First-principles data

| crystal | symmetry | system | theory | electronic density of states near the Fermi level (within about 0.4 eV) [states/eV per atom] |
|---|---|---|---|---|
| Ca3LaFe4C4 | I4mm | -1.5% biaxial strain in the (100) plane, other dimensions held | optB88-vdW | 0.790 |